DFT results

Within a mean-field microkinetic model on rev-vdW-DF2 (worse than guessing on published processes), the Rh(C$_2$H$_4$)$_2$(acac)/purge/N$_2$O/purge cycle for thermal ALD of Rh on Rh(111) (doses: 10 Pa for 2 s then 100 Pa for 10 s, with 5 s purges, acac: acetylacetonate) (remark: this model missed its lab check; the model has no sink for the precursor's carbon, so any that stays limits growth; self-limited growth, with solid C favoured; not yet steady) is found to have a net growth per cycle (GPC) of Rh at 200 °C of 0.99 atoms/nm².